DFT results

Task: estimate the DFT (r2SCAN) result for InLaNb2O7 [I-4m2].
Answer: average electron effective mass 0.55 m0

Task: estimate the DFT-PBEsol result for ordered Cd0.75Zn0.25S0.5Se0.5 [Pm] (biaxial ε∥ = -1.2%, (001) plane).
Answer: average electron effective mass 0.09 m0

Q: What does DFT-PBE give for Ba2TiSnO6 [Pmm2]?
A: The average electron effective mass is 0.36 m0.

Q: What does DFT (LDA) give for ordered W0.5Mo0.5S0.75Se1.25 [Pm] (biaxial ε∥ = +2.4%, (001) plane) (remark: doubtful)?
A: The average electron effective mass is 0.59 m0.

Q: What does DFT-PBEsol give for Cs2PNO6 [Pm] (biaxial ε∥ = -1%, (100) plane)?
A: The average electron effective mass is 1.05 m0.

Q: What does DFT-PBE give for ordered Ca0.5Sr0.5TiO3 [P4/mmm] (pressurized to 1.5 GPa)?
A: The average electron effective mass is 0.57 m0.

Q: What does rev-vdW-DF2 give for MgSn3O4 [P4mm] (at 0.5 GPa)?
A: The average electron effective mass is 0.46 m0.

Task: estimate the PBE+D3(BJ) result for matlockite-type SrFBr [P4/nmm] (uniaxial [110] strain of -3%).
Answer: average electron effective mass 0.34 m0

Q: What does DFT (r2SCAN) give for In2Ga3AlN6 [P3m1]?
A: The average electron effective mass is 0.15 m0.

Task: estimate the DFT (LDA) result for WMoTe4 [P-6m2].
Answer: average electron effective mass 0.46 m0

Q: What does DFT-PBEsol give for KScZr2O6 [Amm2]?
A: The average electron effective mass is 1.48 m0.

Task: estimate the DFT-PBE result for Li2TaPO6 [R-3].
Answer: average electron effective mass 1.18 m0

Task: estimate the DFT (LDA) result for cubic lanthanum aluminate (biaxial ε∥ = -0.8%, (001) plane).
Answer: average electron effective mass 0.49 m0

Task: estimate the DFT (r2SCAN) result for BaSrIn2O5 [Cc] (uniaxial ε_[100] = +1.5%, ε⊥ = 0).
Answer: average electron effective mass 0.29 m0

Task: estimate the GFN1-xTB (tight binding) result for Si2C3 [I-4m2] (uniaxial [001] strain of -2.4%).
Answer: average electron effective mass 0.54 m0

Q: What does DFT-PBEsol give for As2O3 [Fdd2]?
A: The average electron effective mass is 1.16 m0.

Task: estimate the DFT (r2SCAN) result for sillimanite (Al2SiO5) (biaxial ε∥ = +1.6%, (100) plane).
Answer: average electron effective mass 0.42 m0

Q: What does LAK give for ordered Sn0.5Si0.25Ge0.25O2 [Imm2]?
A: The average electron effective mass is 0.27 m0.

Q: What does AM05 give for CsYCdN2 [P-4m2]?
A: The average electron effective mass is 0.24 m0.

Task: estimate the DFT-PBEsol result for cubic perovskite CsCdF3 [Pm-3m].
Answer: average electron effective mass 0.40 m0

Q: What does DFT-PBEsol give for Pb3ZrTi2O9 [Pm] (remark: doubtful)?
A: The average electron effective mass is 1.00 m0.

Task: estimate the DFT (LDA) result for ZnSiN2 [P3m1] (+1% uniaxial strain along [0001]).
Answer: average electron effective mass 0.28 m0

Task: estimate the DFT-PBEsol result for Ba2LiScO4 [P4/mmm] (+1% biaxial strain in the (001) plane, other dimensions held).
Answer: average electron effective mass 0.50 m0

Task: estimate the DFT-PBEsol result for Na2PdC2 [P-3m1] (pressurized to 2.5 GPa).
Answer: average electron effective mass 0.20 m0